Simulation summary

| compound | symmetry | method | mean distance from Se to its 2 nearest neighbours [Å] | mean distance from S to its 2 nearest neighbours [Å] |
|---|---|---|---|---|
| InGaAl2SeS5 | Pm | PBEsol | 2.329 | 2.337 |